Relaxed structures from a DFT study of interstitial H near the interface of orthorhombic Hf0.5Zr0.5O2(100) on amorphous Al2O3

They can include metastable forms and reference structures, such as a clean host or a free molecule. Learned potentials proposed many of the starting structures, and made any amorphous part.

A periodic cell (Al54HHf25O181Zr25, charge -2, net moment 1 μB), relaxed in r2SCAN:
286
Lattice="11.3069 0 0 0.0483 11.343 0 0 0 24.4208" pbc="T T T"
O 7.105 3.973 0.049
O 6.185 1.605 0.08
O 3.613 8.187 0.111
O 7.532 8.681 0.103
O 4.478 10.778 0.089
O 1.381 3.411 0.151
O 4.684 4.487 0.211
O 8.62 6.119 0.161
O 10.075 10.079 0.377
O 8.949 2.176 0.473
O 11.124 6.453 0.502
O 1.806 10.994 0.511
Zr 6.407 11.12 0.958
Zr 1.903 1.657 1.139
Zr 4.136 6.396 1.059
Zr 8.858 4.259 1.16
Zr 11.093 8.318 1.238
Hf 1.071 5.072 1.42
Hf 5.535 3.055 1.46
Hf 7.544 7.219 1.512
Hf 3.247 9.741 1.466
Hf 9.862 0.621 1.55
O 3.78 1.834 1.78
O 8.159 10.951 1.946
O 10.651 4.029 2.051
O 1.545 8.603 2.055
O 5.926 6.161 2.22
O 9.434 7.928 2.415
O 0.407 1.143 2.489
O 2.791 5.645 2.521
O 5.085 10.222 2.464
O 7.305 3.418 2.559
O 6.056 1.226 2.687
O 3.861 8.007 2.725
O 1.627 3.403 2.772
O 8.364 5.679 2.795
O 10.561 10.287 2.849
O 0.362 6.413 3.079
O 7.085 8.545 3.099
O 2.636 10.949 3.108
O 9.381 1.769 3.202
O 4.868 3.943 3.211
Zr 4.347 0.65 3.737
Zr 8.799 9.669 3.725
Zr 11.145 2.894 3.792
Zr 2.105 7.444 3.8
Zr 6.583 5.142 3.884
Hf 7.548 1.854 4.087
Hf 3.066 4.093 4.122
Hf 9.876 6.382 4.091
Hf 5.322 8.666 4.101
Hf 0.796 10.905 4.106
O 3.159 2.027 4.606
O 9.991 4.343 4.643
O 0.914 8.866 4.624
O 7.695 11.126 4.602
O 5.43 6.626 4.691
O 0.13 1.284 5.127
O 2.398 5.833 5.118
O 9.199 8.108 5.09
O 4.676 10.403 5.117
O 6.928 3.545 5.189
O 5.785 1.324 5.351
O 1.305 3.551 5.396
O 8.09 5.845 5.388
O 3.541 8.141 5.368
O 10.346 10.382 5.415
O 8.818 2.021 5.823
O 4.335 4.3 5.833
O 11.118 6.57 5.8
O 6.609 8.854 5.8
O 2.079 11.085 5.817
Zr 1.945 1.787 6.428
Zr 8.742 4.091 6.434
Zr 4.21 6.388 6.431
Zr 10.972 8.651 6.423
Zr 6.494 10.926 6.414
Hf 9.956 0.608 6.75
Hf 0.952 5.138 6.726
Hf 7.731 7.434 6.745
Hf 5.482 2.888 6.761
Hf 3.256 9.707 6.766
O 6.069 6.236 7.25
O 3.786 1.722 7.281
O 10.582 3.967 7.277
O 1.522 8.587 7.255
O 8.303 10.8 7.292
O 0.444 1.111 7.735
O 2.717 5.668 7.699
O 7.252 3.436 7.776
O 9.495 7.951 7.766
O 5.046 10.225 7.797
O 6.171 1.175 8.005
O 8.441 5.674 8.004
O 3.904 7.969 7.994
O 10.614 10.219 8.018
O 1.613 3.392 8.055
O 0.335 6.256 8.42
O 9.393 1.792 8.469
O 4.891 3.99 8.495
O 7.107 8.489 8.477
O 2.659 10.808 8.478
Zr 6.62 5.166 9.04
Zr 2.065 7.372 8.985
Zr 4.42 0.571 9.064
Zr 11.118 2.855 9.073
Zr 8.786 9.7 9.146
Hf 0.808 10.802 9.295
Hf 7.607 1.88 9.427
Hf 3.103 3.977 9.417
Hf 9.882 6.396 9.369
Hf 5.345 8.583 9.512
O 5.325 6.557 9.838
O 0.768 8.794 9.808
O 3.17 1.938 9.936
O 7.708 11.227 9.928
O 10.056 4.365 9.974
O 2.386 5.677 10.245
O 0.172 1.175 10.315
O 7.023 3.613 10.372
O 9.337 8.09 10.434
O 4.681 10.352 10.533
O 8.062 5.896 10.569
O 3.121 8.048 10.585
O 5.719 1.425 10.695
O 1.303 3.435 10.733
O 10.264 10.444 10.663
O 6.958 8.967 10.992
O 8.901 2.043 11.168
O 4.367 4.288 11.224
O 11.152 6.595 11.181
O 2.056 10.845 11.177
Zr 1.887 1.483 11.543
H 4.962 8.316 11.462
Zr 4.126 6.419 11.609
Zr 11.095 8.765 11.641
Zr 8.665 4.172 11.678
Zr 6.518 10.912 11.699
Hf 0.877 5.062 11.867
Hf 7.91 7.422 11.99
Hf 3.485 9.475 12.094
Hf 10.012 0.611 12.181
Hf 5.346 2.79 12.203
O 6.017 6.736 12.42
O 10.514 4.12 12.627
O 3.429 2.003 12.741
O 2.399 5.936 12.754
O 1.508 8.52 12.826
O 8.47 10.728 12.762
O 0.402 1.633 12.961
O 7.109 3.457 12.98
O 8.452 5.722 13.15
O 9.706 8.113 13.135
O 11.141 10.37 13.125
O 6.105 1.002 13.216
O 5.297 9.807 13.333
O 3.851 7.708 13.455
O 9.425 2.019 13.91
Al 10.983 2.993 13.935
O 1.392 3.877 13.944
Al 5.677 7.807 13.918
O 7.442 8.232 13.893
O 2.914 10.442 13.874
Al 2.118 7.172 14.056
Al 8.701 9.524 14.088
Al 2.915 2.903 14.179
O 4.43 3.808 14.151
Al 1.245 9.917 14.166
Al 7.896 2.735 14.36
O 0.33 6.381 14.494
Al 7.709 5.745 14.747
Al 10.18 7.349 14.73
Al 6.407 0.309 14.798
O 5.965 6.081 14.847
Al 4.262 9.951 14.99
Al 4.499 5.181 15.202
O 1.61 8.434 15.306
O 7.796 10.549 15.283
O 8.075 4.14 15.441
Al 0.978 4.967 15.408
O 2.78 5.831 15.39
O 10.045 9.044 15.426
O 7.011 1.788 15.497
O 5.271 8.489 15.533
O 2.41 2.08 15.552
O 10.81 3.885 15.591
O 0.805 10.971 15.633
O 8.948 6.588 15.768
O 5.103 11.322 15.826
Al 1.702 0.885 16.494
O 3.266 9.948 16.522
Al 9.373 4.003 16.649
Al 11.048 9.954 16.579
O 4.466 4.884 16.962
Al 6.139 8.141 17.018
Al 2.243 8.65 16.95
Al 8.24 10.301 16.965
Al 7.339 1.977 17.183
O 1.18 5.222 17.236
O 9.092 2.335 17.259
O 7.878 8.629 17.354
O 9.851 10.906 17.448
Al 2.939 5.667 17.455
O 6.667 6.458 17.464
Al 4.373 11.003 17.486
O 0.508 1.404 17.731
Al 8.576 6.88 17.671
O 7.343 0.293 17.778
O 3.102 7.386 17.789
O 0.744 9.172 17.823
O 2.812 0.627 17.864
O 6.464 3.205 17.923
Al 5.961 4.849 17.909
O 5.364 9.42 17.943
O 8.993 5.073 18.006
Al 10.148 1.223 18.149
O 10.346 7.146 18.27
Al 0.23 5.844 18.605
O 5.078 0.309 19.002
Al 1.661 1.084 19.165
O 3.115 5.344 19.297
Al 0.057 8.336 19.308
Al 6.901 0.098 19.479
O 1.221 6.992 19.506
Al 4.998 9.217 19.62
O 10.182 2.076 19.748
O 1.671 2.837 19.747
O 5.869 4.94 19.678
O 7.992 6.814 19.732
O 10.856 4.719 19.781
Al 3.063 7.236 19.759
O 3.223 9.202 19.845
O 4.994 7.478 19.877
Al 9.044 5.132 19.96
O 0.537 11.191 19.978
O 8.734 0.14 20.098
O 9.841 8.904 20.138
Al 3.046 3.883 20.24
O 4.444 2.839 20.328
O 8.13 3.688 20.318
Al 6.316 6.463 20.34
Al 4.454 1.084 20.443
O 6.794 1.628 20.372
Al 0.067 3.173 20.398
O 6.404 10.014 20.368
O 2.772 0.547 20.509
Al 6.277 3.377 20.468
Al 8.588 1.951 20.638
Al 2.059 10.245 20.748
Al 10.248 10.597 20.663
O 0.834 8.941 20.976
Al 8.914 7.7 21.148
O 9.323 5.988 21.571
O 3.045 7.172 21.809
O 2.505 4.298 21.932
O 5.002 0.304 21.971
O 7.746 8.713 22.038
O 0.199 2.747 22.111
O 6.423 6.26 22.079
Al 6.323 10.306 22.116
O 6.231 3.525 22.282
O 8.733 2.062 22.401
O 0.468 6.356 22.437
Al 0.276 8.115 22.413
O 2.785 10.101 22.417
O 10.311 10.573 22.414
Al 2.127 5.905 22.646
O 5.299 8.899 22.563
Al 3.595 8.557 22.807
Al 1.776 2.982 22.907
O 9.869 7.992 22.894
Al 3.637 0.147 23.108
Al 6.595 7.784 23.115
Al 10.058 5.998 23.299
O 2.721 1.605 23.373
Al 7.294 2.499 23.404
Al 10.172 2.468 23.422
Al 6.044 4.985 23.405
Al 8.845 9.588 23.413
O 7.436 10.879 23.389
O 10.028 4.222 23.77
O 0.817 8.938 23.835
Al 0.249 10.681 23.828
O 11.132 1.104 24.236
O 5.911 6.691 24.33
O 2.412 5.841 24.374

A periodic cell (Al54HHf25O181Zr25, charge +1), relaxed in r2SCAN:
286
Lattice="11.3069 0 0 0.0483 11.343 0 0 0 24.4208" pbc="T T T"
O 7.118 3.959 0.025
O 6.208 1.591 0.08
O 3.622 8.185 0.105
O 7.504 8.719 0.123
O 4.495 10.776 0.089
O 1.395 3.411 0.163
O 4.7 4.482 0.22
O 8.623 6.13 0.152
O 10.082 10.09 0.373
O 9.008 2.181 0.501
O 11.134 6.458 0.513
O 1.823 10.986 0.519
Zr 6.438 11.085 0.925
Zr 4.146 6.387 1.045
Zr 1.922 1.649 1.129
Zr 8.873 4.255 1.135
Zr 11.107 8.332 1.22
Hf 5.551 3.038 1.448
Hf 1.08 5.072 1.408
Hf 9.886 0.621 1.538
Hf 7.552 7.219 1.497
Hf 3.261 9.732 1.454
O 3.798 1.818 1.801
O 8.181 10.951 1.966
O 10.658 4.044 2.071
O 1.558 8.593 2.06
O 5.936 6.171 2.227
O 9.451 7.922 2.411
O 0.424 1.135 2.49
O 7.32 3.408 2.549
O 2.804 5.636 2.52
O 5.102 10.207 2.465
O 6.078 1.213 2.696
O 3.877 7.996 2.729
O 1.643 3.392 2.779
O 8.38 5.672 2.791
O 10.595 10.263 2.849
O 0.386 6.401 3.103
O 7.109 8.539 3.11
O 2.657 10.936 3.121
O 9.407 1.758 3.218
O 4.888 3.934 3.213
Zr 4.364 0.638 3.711
Zr 8.819 9.66 3.696
Zr 11.159 2.891 3.772
Zr 2.126 7.425 3.78
Zr 6.603 5.126 3.855
Hf 7.569 1.841 4.06
Hf 3.084 4.082 4.102
Hf 9.892 6.37 4.064
Hf 5.339 8.653 4.079
Hf 0.818 10.897 4.087
O 3.189 2.018 4.628
O 0.96 8.861 4.646
O 7.729 11.115 4.625
O 10.018 4.339 4.664
O 5.461 6.614 4.703
O 0.166 1.276 5.13
O 2.429 5.819 5.126
O 9.232 8.095 5.09
O 4.704 10.388 5.122
O 6.955 3.527 5.183
O 5.813 1.302 5.371
O 1.321 3.549 5.408
O 8.103 5.833 5.386
O 3.569 8.123 5.384
O 10.375 10.372 5.425
O 8.86 2.02 5.829
O 4.365 4.287 5.841
O 11.142 6.563 5.816
O 6.641 8.85 5.807
O 2.104 11.077 5.839
Zr 1.969 1.785 6.4
Zr 8.769 4.079 6.402
Zr 4.244 6.358 6.401
Zr 11.027 8.63 6.39
Zr 6.529 10.902 6.38
Hf 10.002 0.616 6.713
Hf 5.514 2.871 6.737
Hf 0.979 5.141 6.718
Hf 7.785 7.426 6.704
Hf 3.279 9.696 6.73
O 3.803 1.721 7.312
O 10.598 3.98 7.319
O 6.099 6.268 7.275
O 1.564 8.57 7.293
O 8.341 10.825 7.311
O 0.472 1.106 7.744
O 2.745 5.654 7.711
O 7.279 3.404 7.767
O 9.543 7.948 7.769
O 5.07 10.195 7.801
O 6.167 1.147 8.041
O 8.487 5.658 7.995
O 3.937 7.939 8.015
O 10.682 10.195 8.023
O 1.629 3.377 8.057
O 9.416 1.758 8.498
O 4.919 3.994 8.495
O 0.398 6.284 8.463
O 7.192 8.524 8.458
O 2.709 10.798 8.503
Zr 4.409 0.577 9.049
Zr 6.67 5.147 8.992
Zr 2.142 7.387 8.994
Zr 11.128 2.855 9.057
Zr 8.88 9.721 9.066
Hf 0.845 10.824 9.29
Hf 7.619 1.837 9.425
Hf 3.117 3.979 9.354
Hf 9.911 6.396 9.352
Hf 5.411 8.603 9.38
O 5.455 6.557 9.9
O 0.957 8.808 9.918
O 3.208 1.956 9.953
O 7.715 11.151 9.981
O 10.128 4.379 10.062
O 2.46 5.713 10.236
O 0.211 1.181 10.317
O 7.027 3.584 10.354
O 9.344 8.129 10.424
O 4.763 10.307 10.509
O 8.084 5.905 10.554
O 10.324 10.442 10.631
O 5.749 1.338 10.73
O 1.317 3.462 10.732
O 3.528 8.024 10.679
O 6.801 8.834 11.036
O 8.893 2.013 11.179
O 4.336 4.206 11.241
O 11.102 6.611 11.207
H 5.933 6.763 11.207
O 2.132 10.902 11.197
Zr 1.888 1.543 11.551
Zr 8.597 4.159 11.665
Zr 3.905 6.199 11.689
Zr 11.109 8.773 11.653
Zr 6.534 10.829 11.713
Hf 0.676 4.985 11.892
Hf 8.035 7.448 11.984
Hf 3.389 9.518 12.103
Hf 10.018 0.609 12.181
Hf 5.322 2.709 12.239
O 5.943 6.736 12.251
O 10.391 4.08 12.727
O 2.21 5.916 12.737
O 8.459 10.662 12.71
O 3.421 1.957 12.801
O 1.537 8.526 12.801
O 0.389 1.632 12.948
O 7.093 3.366 12.987
O 8.328 5.723 13.11
O 11.15 10.36 13.112
O 6.08 0.871 13.224
O 9.717 8.098 13.158
O 5.202 9.701 13.162
O 3.83 7.58 13.416
O 7.39 8.258 13.799
O 9.422 1.923 13.949
O 1.335 3.865 13.917
Al 5.626 7.834 13.863
O 2.894 10.427 13.901
Al 10.958 2.936 14.003
O 4.386 3.845 14.108
Al 2.071 7.144 14.085
Al 8.673 9.52 14.106
Al 2.876 2.921 14.201
Al 1.216 9.933 14.214
Al 7.931 2.729 14.387
O 0.293 6.371 14.526
O 5.933 6.108 14.724
Al 7.688 5.751 14.763
Al 10.19 7.379 14.794
Al 6.391 0.345 14.869
Al 4.202 9.955 15.045
Al 4.472 5.213 15.183
O 2.742 5.821 15.344
O 1.585 8.439 15.298
O 7.758 10.551 15.272
O 8.105 4.15 15.431
Al 0.95 4.944 15.43
O 10.031 9.083 15.414
O 6.973 1.836 15.508
O 5.255 8.522 15.481
O 2.323 2.144 15.579
O 10.801 3.839 15.629
O 0.777 11.002 15.638
O 8.903 6.633 15.744
O 5.046 11.336 15.815
Al 1.631 0.938 16.532
O 3.221 9.952 16.547
Al 11.01 10.002 16.601
Al 9.366 3.97 16.7
O 4.446 4.908 16.931
Al 6.1 8.151 17.003
Al 2.201 8.651 16.969
Al 8.194 10.306 16.973
Al 7.303 1.994 17.209
O 1.169 5.231 17.236
O 9.051 2.319 17.321
O 7.837 8.633 17.333
O 6.637 6.457 17.401
O 9.791 10.909 17.445
Al 2.923 5.668 17.483
Al 4.32 11.022 17.511
O 7.261 0.295 17.743
Al 8.545 6.894 17.686
O 0.431 1.387 17.77
O 3.099 7.391 17.762
O 0.71 9.196 17.817
O 2.776 0.667 17.866
O 6.416 3.221 17.931
Al 5.926 4.867 17.91
O 5.334 9.436 17.916
O 8.976 5.089 18
O 10.327 7.169 18.248
Al 10.074 1.182 18.274
Al 0.215 5.872 18.599
O 5.041 0.29 19.029
Al 1.622 1.113 19.185
O 3.112 5.364 19.299
Al 11.341 8.356 19.305
Al 6.885 0.121 19.464
O 1.217 7.025 19.479
Al 4.998 9.254 19.609
O 1.665 2.872 19.74
O 5.84 4.966 19.671
O 7.973 6.829 19.71
O 10.192 2.155 19.799
O 10.845 4.767 19.788
Al 3.06 7.263 19.761
O 3.214 9.228 19.83
O 4.99 7.51 19.86
O 8.797 0.211 19.957
Al 9.032 5.154 19.962
O 0.513 11.204 19.978
O 9.815 8.922 20.132
Al 3.049 3.898 20.24
O 4.439 2.842 20.309
O 8.1 3.723 20.314
Al 6.297 6.482 20.341
O 6.81 1.638 20.365
Al 0.082 3.237 20.425
Al 6.257 3.39 20.444
O 6.438 10.023 20.35
O 2.737 0.571 20.524
Al 4.417 1.093 20.455
Al 8.594 2.007 20.638
Al 2.046 10.259 20.747
Al 10.241 10.608 20.658
O 0.814 8.957 20.97
Al 8.898 7.715 21.142
O 9.304 6.01 21.569
O 3.032 7.187 21.795
O 2.518 4.307 21.934
O 4.999 0.306 21.962
O 7.739 8.72 22.049
O 0.217 2.774 22.128
O 6.409 6.272 22.076
Al 6.322 10.308 22.101
O 6.2 3.531 22.263
O 8.727 2.075 22.407
O 0.463 6.358 22.435
Al 0.274 8.117 22.405
O 2.778 10.111 22.416
O 10.279 10.589 22.408
O 5.291 8.908 22.548
Al 2.127 5.913 22.637
Al 3.588 8.565 22.798
Al 1.797 2.99 22.915
O 9.87 8.003 22.901
Al 3.643 0.146 23.111
Al 6.582 7.794 23.114
Al 10.056 6.011 23.288
O 2.742 1.613 23.392
Al 7.254 2.499 23.355
Al 10.184 2.473 23.42
Al 6.049 4.987 23.394
Al 8.85 9.598 23.403
O 7.439 10.89 23.371
O 10.038 4.234 23.769
O 0.82 8.946 23.823
Al 0.254 10.688 23.809
O 11.16 1.102 24.224
O 5.926 6.69 24.335
O 2.421 5.843 24.367

A periodic cell (Al54HHf25O181Zr25, charge +1), relaxed in r2SCAN:
286
Lattice="11.3069 0 0 0.0483 11.343 0 0 0 24.4208" pbc="T T T"
O 6.205 1.591 0.089
O 7.111 3.967 0.053
O 3.618 8.185 0.102
O 7.5 8.719 0.117
O 4.492 10.769 0.087
O 1.395 3.412 0.169
O 4.692 4.484 0.215
O 8.62 6.132 0.152
O 10.075 10.093 0.368
O 8.965 2.178 0.47
O 11.128 6.46 0.51
O 1.818 10.991 0.511
Zr 6.428 11.09 0.933
Zr 4.143 6.389 1.043
Zr 1.917 1.65 1.136
Zr 8.867 4.265 1.141
Zr 11.1 8.335 1.22
Hf 5.545 3.042 1.449
Hf 1.076 5.075 1.41
Hf 9.873 0.626 1.534
Hf 7.544 7.225 1.495
Hf 3.255 9.734 1.453
O 3.794 1.821 1.797
O 8.175 10.952 1.958
O 10.655 4.036 2.059
O 1.552 8.597 2.054
O 5.93 6.173 2.223
O 9.445 7.927 2.408
O 0.415 1.14 2.488
O 2.8 5.642 2.52
O 5.094 10.213 2.462
O 7.315 3.414 2.556
O 6.073 1.217 2.693
O 3.87 8.002 2.724
O 1.636 3.399 2.778
O 8.372 5.679 2.787
O 10.586 10.271 2.838
O 0.379 6.404 3.096
O 7.101 8.545 3.104
O 2.648 10.947 3.109
O 9.396 1.766 3.203
O 4.881 3.939 3.211
Zr 4.357 0.647 3.71
Zr 8.812 9.667 3.694
Zr 11.15 2.899 3.771
Zr 2.12 7.432 3.777
Zr 6.593 5.135 3.855
Hf 7.56 1.852 4.06
Hf 3.076 4.092 4.101
Hf 9.884 6.38 4.061
Hf 5.332 8.662 4.077
Hf 0.809 10.905 4.08
O 3.177 2.027 4.616
O 0.952 8.867 4.635
O 7.721 11.123 4.613
O 10.004 4.348 4.65
O 5.445 6.622 4.692
O 0.154 1.284 5.122
O 2.418 5.83 5.125
O 9.222 8.104 5.085
O 4.694 10.397 5.111
O 6.945 3.54 5.183
O 5.806 1.313 5.36
O 1.312 3.56 5.401
O 8.097 5.845 5.379
O 3.559 8.134 5.377
O 10.369 10.38 5.411
O 8.851 2.032 5.817
O 4.353 4.3 5.836
O 11.132 6.572 5.808
O 6.629 8.855 5.805
O 2.091 11.086 5.827
Zr 1.961 1.795 6.392
Zr 8.757 4.096 6.401
Zr 4.237 6.373 6.399
Zr 11.021 8.637 6.38
Zr 6.521 10.911 6.373
Hf 9.993 0.626 6.698
Hf 5.507 2.886 6.728
Hf 0.975 5.154 6.711
Hf 7.775 7.432 6.704
Hf 3.266 9.705 6.726
O 3.797 1.725 7.284
O 10.593 3.996 7.296
O 6.091 6.277 7.254
O 1.547 8.578 7.289
O 8.34 10.819 7.287
O 0.464 1.117 7.733
O 2.742 5.664 7.711
O 7.273 3.419 7.758
O 9.538 7.959 7.763
O 5.056 10.208 7.778
O 6.166 1.159 8.021
O 1.628 3.394 8.045
O 8.464 5.681 7.995
O 3.911 7.963 8.008
O 10.679 10.203 8.009
O 9.418 1.779 8.47
O 4.914 3.991 8.489
O 0.385 6.289 8.46
O 7.183 8.524 8.473
O 2.692 10.816 8.495
Zr 4.399 0.596 9.023
Zr 11.12 2.879 9.034
Zr 6.635 5.18 9.016
Zr 2.127 7.387 9.003
Zr 8.888 9.711 9.045
Hf 3.111 4.024 9.345
Hf 0.829 10.835 9.281
Hf 7.621 1.89 9.377
Hf 9.89 6.394 9.355
Hf 5.391 8.6 9.377
O 5.392 6.558 9.845
O 3.207 1.984 9.93
O 0.956 8.824 9.931
O 7.738 11.183 9.916
O 10.073 4.365 10.006
O 2.47 5.741 10.242
O 0.188 1.2 10.308
O 7.052 3.606 10.339
O 9.297 8.121 10.424
O 4.763 10.364 10.463
O 8.079 5.891 10.564
O 10.315 10.438 10.62
O 5.765 1.4 10.702
O 1.311 3.5 10.713
O 3.545 8.073 10.677
O 6.754 8.894 11.07
O 8.87 1.988 11.176
O 4.37 4.224 11.241
O 11.123 6.615 11.196
O 2.108 10.941 11.19
Zr 1.877 1.601 11.508
Zr 4.112 6.27 11.645
Zr 11.058 8.759 11.648
Zr 6.604 10.978 11.62
Zr 8.629 4.148 11.662
Hf 0.792 5.054 11.905
Hf 7.895 7.394 11.978
Hf 3.32 9.563 12.044
Hf 10.037 0.613 12.175
Hf 5.312 2.739 12.252
O 5.932 6.768 12.383
H 5.767 9.052 12.384
O 10.454 4.1 12.672
O 2.352 5.931 12.731
O 8.458 10.676 12.705
O 3.41 1.941 12.773
O 1.541 8.537 12.789
O 0.409 1.636 12.941
O 5.278 9.722 12.945
O 7.099 3.354 12.988
O 8.335 5.69 13.128
O 9.654 8.082 13.135
O 11.163 10.35 13.104
O 6.056 0.865 13.217
O 3.869 7.654 13.472
O 9.444 1.936 13.918
O 1.367 3.879 13.895
O 7.342 8.231 13.854
O 2.973 10.368 13.924
Al 10.979 2.962 13.966
Al 5.642 7.576 14.016
O 4.409 3.744 14.149
Al 2.148 7.14 14.067
Al 8.641 9.489 14.087
Al 2.863 2.875 14.186
Al 1.243 9.905 14.2
Al 7.936 2.688 14.375
O 0.323 6.375 14.486
Al 10.177 7.347 14.746
Al 7.731 5.668 14.785
Al 6.362 0.314 14.861
O 5.956 5.965 14.854
Al 4.463 5.087 15.245
Al 4.129 9.849 15.185
O 1.655 8.418 15.299
O 7.739 10.525 15.26
O 8.145 4.082 15.445
Al 0.974 4.951 15.417
O 2.77 5.779 15.358
O 10.039 9.049 15.385
O 6.973 1.795 15.494
O 5.251 8.47 15.521
O 2.281 2.117 15.558
O 10.83 3.837 15.611
O 0.801 10.963 15.63
O 8.923 6.593 15.746
O 5.025 11.264 15.814
Al 1.611 0.922 16.537
Al 11.002 9.975 16.575
Al 9.408 3.925 16.711
O 3.194 9.926 16.664
O 4.427 4.838 16.992
Al 2.174 8.602 17.006
Al 8.186 10.284 16.959
Al 6.11 8.13 17.059
Al 7.326 1.974 17.191
O 1.167 5.233 17.236
O 9.072 2.279 17.329
O 7.847 8.607 17.333
O 6.637 6.435 17.445
O 9.786 10.879 17.417
Al 2.921 5.641 17.516
Al 4.319 11.034 17.547
O 7.256 0.275 17.73
Al 8.558 6.865 17.686
O 0.416 1.349 17.781
O 3.115 7.364 17.777
O 0.683 9.169 17.81
O 2.785 0.703 17.859
O 6.442 3.204 17.906
Al 5.933 4.837 17.934
O 5.353 9.438 17.943
O 9.007 5.061 17.999
Al 10.059 1.127 18.315
O 10.321 7.155 18.265
Al 0.213 5.865 18.603
O 5.051 0.315 19.035
Al 1.622 1.112 19.184
O 3.107 5.357 19.329
Al 11.328 8.345 19.311
Al 6.886 0.125 19.452
O 1.22 7.026 19.472
Al 5.011 9.234 19.634
O 1.678 2.869 19.743
O 5.842 4.935 19.692
O 7.982 6.808 19.717
O 10.212 2.166 19.805
O 10.861 4.772 19.807
Al 3.063 7.251 19.779
O 3.225 9.216 19.844
O 8.841 0.222 19.896
O 5.003 7.491 19.865
Al 9.047 5.149 19.972
O 0.518 11.194 19.975
O 9.808 8.918 20.137
O 4.451 2.835 20.344
O 8.109 3.725 20.322
Al 3.061 3.888 20.26
Al 6.307 6.457 20.346
O 6.838 1.629 20.37
Al 0.099 3.24 20.434
O 6.446 10.034 20.354
O 2.737 0.56 20.516
Al 4.412 1.088 20.468
Al 6.273 3.375 20.49
Al 8.615 2.016 20.633
Al 2.046 10.25 20.748
Al 10.252 10.598 20.658
O 0.808 8.953 20.969
Al 8.898 7.708 21.151
O 9.308 6.005 21.579
O 3.033 7.185 21.796
O 2.525 4.307 21.946
O 4.993 0.301 21.967
O 7.735 8.715 22.046
O 0.231 2.777 22.135
O 6.411 6.26 22.081
Al 6.32 10.314 22.106
O 6.236 3.511 22.295
O 8.751 2.066 22.397
O 0.464 6.359 22.435
Al 0.271 8.117 22.409
O 2.773 10.109 22.416
O 10.276 10.594 22.405
O 5.288 8.905 22.535
Al 2.125 5.913 22.642
Al 3.586 8.566 22.798
Al 1.805 2.994 22.927
O 9.867 8.005 22.901
Al 3.636 0.144 23.117
Al 6.578 7.791 23.111
Al 10.057 6.011 23.296
O 2.743 1.613 23.393
Al 7.311 2.486 23.406
Al 10.194 2.477 23.415
Al 6.052 4.978 23.403
Al 8.843 9.599 23.404
O 7.44 10.894 23.369
O 10.034 4.233 23.772
O 0.816 8.95 23.823
Al 0.248 10.692 23.811
O 11.15 1.109 24.231
O 5.921 6.693 24.334
O 2.413 5.846 24.37
